DFT results

Compound & Space group & Case & Method & Remark & Mean in-plane tensile surface stress [N/m] \\
\hline
(100)-oriented Er(OH)$_{2}$Cl surface & P2$_{1}$/m, #11 & O termination above H & r2SCAN+rVV10 & 4f levels left out & 1.0 \\
(100)-oriented bcc Tl surface & - & half a layer of Tl termination above Tl & r2SCAN & - & 0.5 \\
(100)-oriented B19 MoIr surface & - & MoIr termination above MoIr & r2SCAN & - & 2.6 \\
BaAuSb & P63/mmc & (10-12) surface, ending in AuSb over 2 Ba & r2SCAN+rVV10 & - & 0.2 \\
ThCr2Si2-type SrCo2Si2 & I4/mmm & (101) surface, ending in Si over Co & r2SCAN & - & -0.1 \\
(110)-oriented full-Heusler Rh$_{2}$MnGe surface & - & Rh$_{2}$MnGe termination above Rh$_{2}$MnGe & r2SCAN & - & 3.7 \\
Ru2TiSi & Fm-3m & (100) surface, ending in half a plane of Ru over TiSi & r2SCAN & - & 3.6 \\
Sr8Al7 & P213 & (100) surface, ending in Sr over Sr and 2 Sr & r2SCAN & - & 0.4 \\
FeTi3S6 & P-31c & (10-10) surface, ending in half a plane of Fe2S4 over Ti3S4 & r2SCAN & - & -0.3 \\
BaMnO(BO$_{3}$) & Pnma, #62 & (001) facet, O termination above B, 2 O, Ba and O & r2SCAN+U & - & 1.0 \\
(010)-oriented Ba$_{5}$In$_{5}$O$_{12}$ surface & P$\bar{1}$, #2 & half a layer of InO termination above BaO & r2SCAN & - & 0.8 \\
(001)-oriented Cr$_{7}$Al$_{45}$ surface & C2/m, #12 & half a layer of Al termination above Al and Al & r2SCAN & - & 1.2 \\
(10$\bar{1}$2)-oriented SrPtAs surface & P6$_{3}$/mmc, #194 & PtAs termination above 2 Sr & r2SCAN & - & 0.3 \\
(210)-oriented ZrCrP surface & Pnma, #62 & P termination above Zr & r2SCAN & - & 1.4 \\
(110)-oriented Sr$_{3}$Ga$_{2}$As$_{4}$ surface & C2/c, #15 & As termination above Ga & r2SCAN+rVV10 & - & 0.9 \\
(110)-oriented In$_{2}$TeS$_{2}$ surface & I4$_{1}$md, #109 & In termination above half a layer of S and Te & r2SCAN+rVV10 & - & 0.0 \\
(100)-oriented C15 Laves phase CeIr$_{2}$ surface & - & half a layer of Ce termination above 2 Ir & r2SCAN & - & 1.7 \\
(10$\bar{1}$0)-oriented SrIn$_{3}$ surface & P6$_{3}$/mmc, #194 & Sr termination above In & r2SCAN & - & -0.1 \\
(001)-oriented CoNiSi surface & Pnma, #62 & Ni termination above Si & r2SCAN & - & 3.8 \\
(201)-oriented Y$_{4}$Co$_{2}$InGe$_{4}$ surface & C2/m, #12 & Y termination above Ge & r2SCAN & - & 1.0 \\
Nb2RuB2 & P4/mnc & (100) surface, ending in Nb over Nb and 2 B & r2SCAN & - & 5.8 \\
(001)-oriented Ba$_{7}$Ga$_{4}$Sb$_{9}$ surface & Pmmn, #59 & Sb termination above Ba, Ba$_{2}$Sb$_{4}$, 2 Ga and 2 Ga & r2SCAN+rVV10 & - & 0.0 \\
(01$\bar{1}$2)-oriented Rb$_{3}$Sc$_{2}$Cl$_{9}$ surface & R$\bar{3}$c, #167 & half a layer of Cl termination above Rb & r2SCAN+rVV10 & - & 0.3 \\
(010)-oriented Ca$_{2}$NiSn$_{2}$ surface & C2/m, #12 & Ca$_{2}$NiSn$_{2}$ termination above Ca$_{2}$NiSn$_{2}$ & r2SCAN & - & 0.6 \\
(111)-oriented Heusler Au$_{2}$ZrIn surface & Fm$\bar{3}$m, #225 & half a layer of In termination above Au & r2SCAN & - & 2.1 \\
ScRhGe & Pnma & (001) surface, ending in Sc over Ge & r2SCAN & - & 0.8 \\
(10$\bar{1}$2)-oriented CrN$_{2}$ surface & P6$_{3}$/mmc, #194 & CrN$_{2}$ termination above CrN$_{2}$ & r2SCAN & - & 2.4 \\
(100)-oriented GdNiIn$_{2}$ surface & Cmcm, #63 & GdNiIn$_{2}$ termination above GdNiIn$_{2}$ & r2SCAN & - & 1.7 \\
(012)-oriented ordered Sb$_{2}$Se$_{2.25}$S$_{0.75}$ surface & P$\bar{1}$, #2 & SeS termination above 4 Sb & r2SCAN+rVV10 & - & 0.1 \\
(001)-oriented NbMo$_{7}$ surface & P4/mmm, #123 & half a layer of NbMo termination above 2 Mo & r2SCAN & - & 2.1 \\
(100)-oriented C$_{7}$H$_{7}$KO$_{6}$S surface & P$\bar{1}$, #2 & H$_{2}$O$_{2}$ termination above 2 H & r2SCAN+rVV10 & - & 0.0 \\
(021)-oriented DyNiGa$_{2}$ surface & Cmcm, #63 & Dy termination above Ga & r2SCAN & - & 2.3 \\